Crystal  Symmetry  Case  Functional  Result
La4Cu3Ge  Pmm2, orthorhombic  (001) plane strained biaxially by +2.4%  HISS  electronic density of states near the Fermi level (within about 0.2 eV) 0.843 states/eV per atom
Na2Pd3  Immm, orthorhombic  -  HSE06  electronic density of states near the Fermi level (within about 0.2 eV) 0.347 states/eV per atom
Zr4GeSi  I422, tetragonal  (100) plane strained biaxially by -4.5%  r²SCAN  electronic density of states near the Fermi level (within about 0.2 eV) 0.415 states/eV per atom; ΔE vs. the undeformed cell 74.13 meV atom⁻¹; average in-plane stress (σxx + σyy)/2 (tensile > 0) -14.17 GPa
Ta2AuMg  P4/mmm, tetragonal  lattice fixed to that of Ta2AuAl  r²SCAN  electronic density of states near the Fermi level (within about 0.2 eV) 0.552 states/eV per atom; average Fermi velocity 5.621 10⁵ m/s; ħω_p (directional average) 5.507 eV; intraband plasma frequency ωp (E ∥ ab) 6.253 eV; Drude plasma frequency for light polarized along c 3.575 eV; ρ × λ (directional average) 9.842 10⁻¹⁶ Ω m²
Hf2MoNi  P4/mmm, tetragonal  -  vdW-DF3-opt1  electronic density of states near the Fermi level (within about 0.2 eV) 0.848 states/eV per atom; average Fermi velocity 3.538 10⁵ m/s
marcasite-type RuN2  -  under 3 GPa  PBEsol  electronic density of states near the Fermi level (within about 0.2 eV) 0.368 states/eV per atom
A15 Ta3Au  -  (001) plane strained biaxially by +1%  optB88-vdW  electronic density of states near the Fermi level (within about 0.2 eV) 1.487 states/eV per atom; ΔE vs. the undeformed cell 4.782 meV atom⁻¹; average in-plane stress (σxx + σyy)/2 (tensile > 0) 4.166 GPa
Co2InGe2  P-3m1  -  TM  electronic density of states near the Fermi level (within about 0.2 eV) 0.352 states/eV per atom